Calculated properties

rev-vdW-DF2 predicts that HNEtMe adsorbed on bare Cu(111) (molecular adsorbate, areal density 1.14 nm⁻²) (remark: the same calculation in r2SCAN+rVV10 missed its lab check) has an adsorption energy E_ads (negative = exothermic) of -0.88 eV.
RPBE gives a single Ir adatom at an A-type step on Ir(111) with Ag in every other edge site (remark: the same calculation in r2SCAN+rVV10 missed its lab check on metal adatoms; the adatom is metastable, as it's lower once it enters or rearranges the surface; the added element's arrangement is assumed) an E_ads at the step foot (vs. free atom, negative = bound) of -5.797 eV.
r²SCAN-D4//ωB97X-D3(BJ) predicts that the gas-phase dissociative ionization e⁻ + NClBr2 → NBr2⁺ + Cl + 2 e⁻ (remark: not checked against measurements) has a 0 K thermochemical threshold energy of 11.01 eV.
r2SCAN gives B on Si's site in 4H-SiC (space group P63mc) (on the hexagonal site of Si, net spin 1 μB at charge 0 and 0 μB at charge -1) (remark: this method missed its lab check) a (0/−1) defect level above the top of the valence band of 0.04 eV and a (0/−1) defect level below the bottom of the conduction band of 2.57 eV. Experiment gives SiC (4H, P63mc) a defect level above the valence band of 0.647 eV (for B, acceptor, photoluminescence) and a defect level above the valence band of 300 meV (for B, acceptor, shallowest level).
PW6B95-D3(BJ)//ωB97X-D3(BJ) predicts that the gas-phase ligand exchange MoF6 + Al(CH3)2Cl → MoClF5 + Al(CH3)2F (remark: not checked against measurements) has a ΔrH(298 K) of 0.1 kJ mol⁻¹.
HSE06 ΔSCF on r²SCAN geometries predicts that Al at a substitutional site complexed with Te at a substitutional site in Si (charge +1, atom: Si with 3 Si at 2.34 to 2.35 Å and 1 Te at 2.60 Å, 2.6 Å from the defect) (remark: such values missed their lab check; one k-point can split like atoms by about 0.3 eV; the frozen core may make Si's shifts 10 to 20% too large) has a Si 2p core-level shift relative to the perfect crystal of 1.03 eV.
PBE0-D3(BJ)//ωB97X-D3(BJ) gives the gas-phase dissociative ionization e⁻ + SiF2(OiPr) → SiF2⁺ + OiPr + 2 e⁻ (remark: not checked against measurements) a 0 K thermochemical threshold energy of 13.54 eV.
CCSD(T)//PBE0-D3(BJ) predicts that the gas-phase reaction SbH2(OiPr) → SbH3 + Me2CO (remark: not checked against measurements) has a ΔH_rxn at 298 K of 50.3 kJ mol⁻¹.
r²SCAN+rVV10 gives a missing O atom at the 180° domain boundary on (10-10) in wurtzite-phase ZnO (IDB* zigzag wall, q = +2, 101 Å² of wall per defect) (remark: not checked against measurements; uncorrected for its images' field, which can attract the wall) a defect binding energy at the domain wall, where positive values favour binding of 0.277 eV and an abs(E_domain 1 − E_domain 2) of the defect of 0.000 eV.
a mean-field microkinetic model on optB88-vdW//rev-vdW-DF2 (worse than guessing on published processes) predicts that thermal atomic layer deposition of Mo on Mo(110) from MoBr4 and SiH(CH3)3, with MoBr4 dosed first (doses: 10 Pa for 2 s then 100 Pa for 10 s, with 5 s purges) (remark: this model missed its lab check; saturation is unsure, as dense layers rebuild the surface; no growth of Mo, with solid C favoured; that may be false, as this functional puts deposition too far uphill; not yet steady) has a net areal density of Mo atoms added per cycle at 100 °C of 0.00 atoms/nm².
rev-vdW-DF2//r²SCAN+rVV10 gives the reaction [CH3O3S]* + Ru(EtCp)2 → EtCp* + [CH3O3S]Ru(EtCp) (Ru(EtCp)2 = bis(ethylcyclopentadienyl)ruthenium) at a full inhibitor layer of methanesulfonic acid (bound by MeSO3H + OH* → CH3SO3* + H2O; 0.7 per nm²) on model SiOCH: methylated a-SiO2, 2.8 Si-CH3 nm⁻², 1.4 OH nm⁻² (cell footprint 1.45 nm²) (remark: not checked against measurements; a higher saddle may lie on the way; from a constrained structure, not a true saddle; one patch of a glass that a learned potential made; the slab may have a lower form) a saddle-point energy relative to the isolated reactants of 3.37 eV and an Ea from the adsorbed state of 3.96 eV.
LAK ΔSCF on r²SCAN geometries predicts that a Zn atom (with a share of the trapped electrons; neighbours O at 1.95 and 2.11 Å; H at 2.01 Å; nearest metal Ga at 2.39 Å; 1.44 Å from the defect) at an O vacancy holding one H (charge -1; as H on metal; the missing O was bonded to 1 Ga and 3 Zn; nearest metals Zn at 1.4 Å, Zn at 1.9 Å, Zn at 2.0 Å, Ga at 2.3 Å and Zn at 3.3 Å) in amorphous oxide of Ga and Zn in the atomic ratio 1:5 (remark: not checked against measurements; a learned potential made the glass; it may ionize in a larger cell; metals trap two of the electrons, and in HSE06 such forms are almost never as stable as charge +1; without the cell's charged background, about 0.2 eV higher per unit of positive charge) has a Zn 2p BE shift vs. mean Zn BE of the defect-free film of 0.15 eV.
scalar-relativistic r²SCAN predicts that the isolated neutral Sn–Re diatomic system (lowest electronic state found, unrestricted calculation) has a net number of unpaired spins at a separation of 1 Å of 1, a net number of unpaired spins at a separation of 1.1 Å of 1, a net number of unpaired spins at a separation of 1.2 Å of 1, a net number of unpaired spins at a separation of 1.3 Å of 1, a net number of unpaired spins at a separation of 1.4 Å of 1 and a net number of unpaired spins at a separation of 1.6 Å of 3.
HSE06-D3(BJ)//r²SCAN+rVV10 predicts that MoO2Cl2 adsorbed on a full inhibitor layer of ethanol (bound by EtOH + OH* → C2H5O* + H2O; 4.7 per nm²) on a-Ta2O5 with an OH site density of 4.7 sites/nm² (cell footprint 1.27 nm²) (remark: not checked against measurements; one patch of a glass that a learned potential made; the slab has a lower form) has an E_ads of the molecule (negative = bound) of -0.93 eV.
r²SCAN with half a core hole predicts that an O atom (of a hydroxyl; neighbours Ga at 2.09 Å (which has 5 O), Ga at 2.10 Å (5 O), Zn at 2.15 Å (4 O); H at 0.968 Å; 0.97 Å from the defect) at interstitial H (charge +1; as a hydroxyl; nearest metals Ga at 2.4 Å, Ga at 2.5 Å, Ga at 2.5 Å, Ga at 2.6 Å and Zn at 2.8 Å) in low-density amorphous InGaZnO4 (5.24 g/cm³) (broadened by 1 eV, energy scale aligned to the experimental peak of ZnO) (remark: not checked against measurements; a learned potential made the glass) has an O K-edge absorption cross section at the 1st of 2 peaks of 1.19 Mb and an oxygen K-edge photoabsorption cross section at peak 2 of 2 of 1.04 Mb.
scalar-relativistic Hartree-Fock predicts that the isolated neutral Ir–Au diatomic system (lowest electronic state found, relative to the separated-atom limit) (remark: not checked against measurements) has a pair potential V(r) at r = 0.45 Å of 7974.1 eV, a pair potential V(r) at r = 0.5 Å of 5536.4 eV, a pair potential V(r) at r = 0.6 Å of 2847.9 eV, a pair potential V(r) at r = 0.7 Å of 1582.9 eV, a pair potential V(r) at r = 0.8 Å of 917.2 eV and a pair potential V(r) at r = 0.9 Å of 547.3 eV.
TASK on r²SCAN geometries predicts that the I3 (T2) stacking fault on (0001) in InP (space group P63mc) (repeated every 55 Å) (remark: not checked against measurements; a shift away from the gap comes only from the repetition) has a computed bandgap narrowing of 0.015 eV, a ΔEv relative to the perfect crystal of -0.002 eV and an E_CBM − E_CBM(perfect crystal) of -0.018 eV.
PBEsol predicts that the band of the symmetric N-H stretch of NH2 bonded to Si (one mode per cell) at the reacting site before the step N-MoF5* + NH3 → N-MoF4(NH2)* + HF (earlier: MoF6 binds at N-H and loses F as HF; one surface proton had also moved) on (0001)-oriented β-Si3N4 with 6.0 NH2 and 6.0 NH surface species per nm² (cell covering 1.5 square nanometres) (remark: not checked against measurements) has an IR intensity per cell from the dynamic dipole normal to the surface of 3.3 km/mol.
rev-vdW-DF2//r²SCAN+rVV10 predicts that the reaction pyridine → C5H4N* + H* (by C-H scission) on amorphous WO3 slab with a surface OH density of 4.1 per nm², modeling the native oxide on tungsten (cell footprint 1.46 nm²) (remark: r2SCAN+rVV10 missed its lab check on barriers; a lower path may exist; one patch of a glass that a learned potential made) has an Ea from the adsorbed state of 2.58 eV and a saddle-point energy relative to the isolated reactants of 1.48 eV.
LAK + Landauer transport predicts that the (22-41)[1-100] symmetric tilt grain boundary in hcp Ru (remark: the same calculation in r2SCAN missed its lab check) has an ASR (area-specific resistance) of 0.450 fΩ m², an average probability of electron reflection of 40.5 % and a Landauer conductance divided by cross-sectional area of 0.8997 ×10¹⁵ S/m².
PBE0-D3(BJ)//ωB97X-D3(BJ) predicts that CHClI⁺ formation from gas-phase CHClI2 (e⁻ + CHClI2 → CHClI⁺ + I + 2e⁻) has a 0 K thermochemical threshold energy of 9.87 eV.
RPBE//rev-vdW-DF2 predicts that NH3 adsorbed on Al/Ni-terminated NiAl(110) (remark: the same calculation in rev-vdW-DF2 missed its lab check on binding energies) has a ΔG of adsorption at 200 °C and a pressure of 10 Pa, harmonic adsorbate model of 0.62 eV, a ΔG of adsorption at 300 °C and a pressure of 10 Pa, harmonic adsorbate model of 0.83 eV and a ΔG of adsorption at 400 °C and a pressure of 10 Pa, harmonic adsorbate model of 1.04 eV.
rev-vdW-DF2 gives CHCHCHC adsorbed on Rh(111) already carrying 3.0 I adatoms per square nanometre (1.01 nm² of surface per periodic cell) a d_min(C–Rh), adsorbate C to surface Rh of 1.94 angstrom, a r_max(C–C), adsorbate-internal bonds of 1.45 angstrom and a maximum C-H bond length within the adsorbate of 1.12 angstrom.
PBEsol on rescaled r²SCAN geometries predicts that a free-standing (001) nanofilm (thickness 1.17 nm) of MoSi2 (space group I4/mmm) (slab of 9 atomic layers cleaved to leave Si 1.29 Å above the underlying Mo plane on each face, upper face carrying an ordered array of 9.7 H adatoms per nm²) (remark: not checked against measurements) has an adsorption energy per H atom relative to ½ H2 (negative = bound, no ZPE) of -0.57 eV.
ωB97M-V//PBE0-D3(BJ) gives the gas-phase reaction HfHCl3 → HfCl3 + H (remark: not checked against measurements) a BDE at 298 K of 320.2 kJ mol⁻¹, a reaction Gibbs energy, ΔrG, at T = 298 K and p = 1 bar of 287 kJ mol⁻¹, a reaction Gibbs energy, ΔrG, at T = 500 K and p = 1 bar of 264 kJ mol⁻¹ and a reaction Gibbs energy, ΔrG, at T = 700 K and p = 1 bar of 242 kJ mol⁻¹.
scalar-relativistic MP2 predicts that the isolated neutral Cr–Pt diatomic system (b = 0 trajectory on the lowest electronic state found, as a function of relative translational energy) (remark: not checked against measurements; lacks spin-orbit coupling, which matters here; far from CCSD(T), as second order isn't enough) has an internuclear separation at closest approach for E = 10 eV of 1.470 angstrom.
r²SCAN-D4/SMD//B3LYP-D4 gives the aqueous cleavage of the Al-O bond of Al(OH)2(H2O)-OSi(OH)3 (a cluster model of a silicate of Al) by HF (3 further explicit waters, etchant at 1 mol/L, a path on which the metal first binds the new group) (remark: this method missed its lab check; the metal has fewer neighbors than in many solids, so may react far more easily than its film; the metal may hold too few waters; ωB97M-V's barriers on metals are below measured ones; forms with a further bridge, which can be much lower, were left out) a Gibbs free energy barrier at 25 °C (largest rise from the reactants or any preceding minimum) of 42.4 kJ mol⁻¹ and a log₁₀(k_TST/s⁻¹) per bond (25 °C, [etchant] = 1 M) of 5.4.
ωB97M-V//ωB97X-D3(BJ) predicts that dissociative ionization of gaseous YF3 into YF2 + F⁺ + 2 e⁻ by electron impact (remark: not checked against measurements) has a 0 K thermochemical threshold energy of 24.14 eV.
RPBE on r²SCAN geometries gives Fe hopping between interstitial positions in NiSi (space group Pnma) (lattice parameters b < a < c) a Fe magnetic moment in the lowest-energy configuration of 0.25 μB.
PBEsol at r²SCAN's lattice predicts that an Y substitutional on Al complexed with interstitial H in alpha-Al2O3 (charge state -1, C3 symmetry) has a H-Al bond distance at the defect site of 1.612 angstrom.
r²SCAN with semicore states gives an In atom (bonded to 5 O at 2.06 to 2.24 Å) in amorphous In-Ga-Zn oxide (In:Ga:Zn = 5:1:6) (defect-free, quenched sample 2) (remark: such values missed their lab check, which had only other elements; a learned potential made the glass) a quadrupole coupling constant C_Q of ¹¹⁵In of -267 MHz.
HSE06 on r²SCAN geometries predicts that an O atom (bonded to 2 Ga and 2 Zn at 1.90 to 2.14 Å) in amorphous multicomponent oxide with In, Ga and Zn cations in a mole ratio of 1:2:1 (no defects, quench #2) (remark: such values missed their lab check; a learned potential made the glass) has a ¹⁷O NMR quadrupolar coupling parameter C_Q of -2.92 MHz.